Computed values

compound; symmetry; system; functional; remark; result
cubic Cu3Au(100)/cubic ZnS(100), coincidence cell 2; -; -; r2SCAN+rVV10; this method failed a lab check: work of separation; work of separation W_sep 1.81 J m-2
TlCuTiTe3; #63; -; r2SCAN meta-GGA; the magnetic order is undecided; "highest magnetic moment on any atom 0.21 Bohr magnetons; magnetization 0.00 T; abs(P(E_F)) 0.00 %; energy gain of the FM state over the most stable alternative spin configuration -3 meV per magnetic atom"
HfRu2RhIn2; #123; partner: GaN(10-10); r2SCAN meta-GGA; -; "r²SCAN work of adhesion W_ad with GaN(10−10) 2.66 J m-2; W_ad/W_coh on GaN(10−10) (r2SCAN) 0.58"
Fe(110) on MgWO4(010) (wolframite structure); -; -; r2SCAN+rVV10; -; interface distance d_int 2.05 Å
Ge1−xSnx (x = 0.125)–Si1−xGex (x = 0.75) heterointerface, coherently strained to (001)-oriented Ge0.9Sn0.1; -; -; HSE06 + SOC; -; "conduction band offset ΔE_c (positive if lower in Ge0.875Sn0.125) 0.0591 eV; valence band offset ΔE_v (positive if lower in Si0.25Ge0.75) 0.191 eV; calculated bandgap of Ge0.875Sn0.125 0.280 eV; calculated bandgap of Si0.25Ge0.75 0.531 eV"
InAs–In0.6875Al0.3125As0.125P0.875 heterointerface, coherently strained to (001)-oriented InAs0.25P0.75; -; -; HSE06 + SOC; -; "conduction band offset ΔE_c (positive if lower in InAs) 0.822 eV; valence band offset ΔE_v (positive if lower in In0.6875Al0.3125As0.125P0.875) 0.486 eV; calculated bandgap of InAs 0.318 eV; calculated bandgap of In0.6875Al0.3125As0.125P0.875 1.63 eV"
MgZnBe6O8; #119; -; r2SCAN meta-GGA; -; "misfit strain for the best symmetry-preserving match to Ge(001) 0.4 %; minimum matching area on Ge(001) within 2% lattice mismatch 32 Å²; epitaxial strain on Ge(001) (best simple symmetry-preserving lattice match) 0.4 %; in-plane strain for the best simple epitaxial match to the germanium (001) substrate 0.4 %"
cubic Si(111)/rhombohedral RbHoO2(10-14) heterojunction; -; -; r2SCAN+rVV10 with HSE06 band edges; 4f levels left out; "valence band offset ΔE_v (positive if lower in RbHoO2) 2.09 eV; conduction band offset ΔE_c (positive if lower in RbHoO2) -1.86 eV"